Calculated properties

With r2SCAN+rVV10 with HSE06 band edges, we obtain for Fd-3m ZnGa2O4(100) on Fdd2 Sr3P4(110) a valence band lineup (ZnGa2O4 measured from Sr3P4) of -3.61 eV and a conduction band lineup (ZnGa2O4 measured from Sr3P4) of -0.696 eV.

With r2SCAN+rVV10 with HSE06 band edges, we obtain for orthorhombic Si2N2O(110) covered by wurtzite-derived Zn2PN3(100) a valence band lineup (Zn2PN3 measured from Si2N2O) of 0.681 eV and a conduction band lineup (Zn2PN3 measured from Si2N2O) of -1.76 eV.

With r2SCAN+rVV10 with HSE06 band edges, we obtain for cubic CsHgF3(110) covered by tetragonal ZnSnP2(110) a valence band lineup (ZnSnP2 measured from CsHgF3) of 1.75 eV and a conduction band lineup (ZnSnP2 measured from CsHgF3) of 1.13 eV.

Calculations on cubic InP(110) covered by orthorhombic ThSe2(100) with r2SCAN+rVV10 with HSE06 band edges yield a valence band lineup (ThSe2 measured from InP) of -0.0826 eV and a conduction band lineup (ThSe2 measured from InP) of -0.414 eV.